Within RPBE//r2SCAN+rVV10, the etch step (*Si)(*SiH)2SiF + HF(g) + H2O(g) → (*Si)(*SiH)SiF2 + *SiH2 + H2O(g) (HF breaking the Si-Si chain bond, with H2O as the proton's relay) on Si(110), with one H on each top Si atom (1.25 nm² cell) (remark: not checked against measurements) is found to have an E(slab with both reactants co-adsorbed) − E(slab) − ΣE(isolated molecules) of -0.38 eV, a ΣE(isolated products) − ΣE(isolated reactants) of 0.26 eV, a reaction energy from separated reactants to adsorbed products of 0.21 eV and a desorption energy E$_{des}$ of the volatile product of 0.05 eV.
Within HSE06-D3(BJ)//r2SCAN+rVV10, the etch step *YF2 + *O + HF(g) + H2O(g) → *YF2-F + *O-H + H2O(g) (HF splitting its H-F bond over YF2 and O, with H2O as the proton's relay) on fluorinated bixbyite Y2O3(111), with 9.3 F per nm² (at a site with one Y that starts bonded to O at 2.20, O at 2.22, O at 2.28, O at 2.33, F at 2.29 and F at 2.38 Å, 1.94 nm² cell) (remark: not checked against measurements; the surface has many forms, and lower ones may exist) is found to have an E(slab with both reactants co-adsorbed) − E(slab) − ΣE(isolated molecules) of -1.24 eV, a ΣE(isolated products) − ΣE(isolated reactants) of -1.53 eV, a reaction energy from separated reactants to adsorbed products of -2.11 eV and a desorption energy E$_{des}$ of the volatile product of 0.58 eV.
The etch step (*N)2(*NH)SiCl + HF(g) + H2O(g) → (*N)2SiClF + *NH2 + H2O(g) (HF breaking the Si-N back bond (to *NH), with H2O as the proton's relay) on β-Si$_{3}$N$_{4}$(0001) (Cl: 6.0 nm⁻², NH: 6.0 nm⁻²) (simulation cell of 1.50 nm²) was studied in r2SCAN+rVV10 (remark: not checked against measurements), where its E(slab with both reactants co-adsorbed) − E(slab) − ΣE(isolated molecules) equals -0.75 eV.
The etch step *Ga + *NH2 + HCl(g) + H2O(g) → *Ga-Cl + H2O(g) + NH3(g) (HCl turning NH2 into NH3, with H2O as the proton's relay) on NH$_{2}$/H-terminated GaN(10$\bar{1}$0) (one NH$_{2}$ per surface Ga, one H per surface N) (simulation cell of 0.99 nm²) was studied in r2SCAN+rVV10 (remark: not checked against measurements), where its E(slab with both reactants co-adsorbed) − E(slab) − ΣE(isolated molecules) equals -1.12 eV, its ΣE(isolated products) − ΣE(isolated reactants) equals -1.03 eV, its reaction energy from separated reactants to separated products at the most favorable site found equals -1.14 eV, its reaction energy from separated reactants to adsorbed products equals -2.04 eV and its ΔE for desorbing both volatile reaction products equals 1.01 eV.
Within r2SCAN+rVV10, the etch step (*O)2Si(OH)2 + H2O(g) + H2O(g) → (*O)Si(OH)3 + *OH + H2O(g) (H2O breaking the Si-O back bond, with a second H2O as the proton's relay; once the site has reacted with 1 H2O) on α-quartz SiO$_{2}$(10$\bar{1}$0) with a vicinal silanol density of 7.6 nm⁻² (simulation cell of 1.31 nm²) (remark: not checked against measurements) is found to have an E(slab with both reactants co-adsorbed) − E(slab) − ΣE(isolated molecules) of -1.38 eV, a ΣE(isolated products) − ΣE(isolated reactants) of 0.18 eV, a reaction energy from separated reactants to separated products at the most favorable site found of -0.38 eV and a reaction energy from separated reactants to adsorbed products of -0.37 eV.
Within HSE06-D3(BJ)//r2SCAN+rVV10, the etch step (*Ge)2(*GeH)Si(OH) + HF(g) + HF(g) → (*Ge)2SiF(OH) + *GeH2 + HF(g) (HF breaking the Si-Ge dimer bond, with a second HF as the proton's relay) on Si$_{0.5}$Ge$_{0.5}$(100) with each Si–Ge dimer capped by OH at Si and H at Ge, alternating sides along the row (cleavage of the 2.46 Å bond of the Si initially coordinated by O at 1.66 Å and Ge at 2.39, 2.39 and 2.46 Å, cell area 1.22 nm²) (remark: not checked against measurements; one random arrangement of the alloy) is found to have an E(slab with both reactants co-adsorbed) − E(slab) − ΣE(isolated molecules) of -1.29 eV, a ΣE(isolated products) − ΣE(isolated reactants) of -1.24 eV, a reaction energy from separated reactants to separated products at the most favorable site found of -1.31 eV, a reaction energy from separated reactants to adsorbed products of -1.68 eV and a desorption energy E$_{des}$ of the volatile product of 0.44 eV.
Within RPBE//r2SCAN+rVV10, the etch step *Ta + *OH + HF(g) + HF(g) → *Ta-F + HF(g) + H2O(g) (HF turning OH into H2O, with a second HF as the proton's relay) on amorphous Ta$_{2}$O$_{5}$ with a surface OH density of 4.7 nm⁻² (at a site with one Ta that starts bonded to O at 1.88, O at 1.89, O at 1.90, O at 1.91 and O at 2.05 Å, 1.27 nm² cell) (remark: not checked against measurements; one patch of a glass that a learned potential made; the surface is metastable, as it has a lower form) is found to have an E(slab with both reactants co-adsorbed) − E(slab) − ΣE(isolated molecules) of -0.88 eV, a ΣE(isolated products) − ΣE(isolated reactants) of -0.49 eV, a reaction energy from separated reactants to separated products at the most favorable site found of -0.65 eV, a reaction energy from separated reactants to adsorbed products of -1.12 eV and a ΔE for desorbing both volatile reaction products of 0.63 eV.
Within RPBE//r2SCAN+rVV10, the etch step (*Ge)2(*GeH)GeF + HF(g) + H2O(g) → (*Ge)2GeF2 + *GeH2 + H2O(g) (HF breaking the Ge-Ge dimer bond, with H2O as the proton's relay) on Ge(100)-(2×1), with one H on each dimer atom (1.28 nm² cell) (remark: not checked against measurements) is found to have an E(slab with both reactants co-adsorbed) − E(slab) − ΣE(isolated molecules) of -0.23 eV.
Within HSE06-D3(BJ)//r2SCAN+rVV10, the etch step *Al + *OH + HF(g) + NH3(g) → *Al-F + H2O(g) + NH3(g) (HF turning OH into H2O, with NH3 as the proton's relay) on hydroxylated α-Al$_{2}$O$_{3}$(1$\bar{1}$02) with 4.1 terminal and 4.1 bridging OH per nm² (simulation cell of 1.22 nm²) (remark: not checked against measurements) is found to have an E(slab with both reactants co-adsorbed) − E(slab) − ΣE(isolated molecules) of -2.52 eV, a ΣE(isolated products) − ΣE(isolated reactants) of -0.22 eV, a reaction energy from separated reactants to separated products at the most favorable site found of -0.52 eV and a reaction energy from separated reactants to adsorbed products of -2.86 eV.